Computed values

trigonal CdZnSSe in P3m1, (11-20) face, 4.1 Å thick film; PET-OMat-S (machine-learned potential); surface energy σ 0.24 J/m2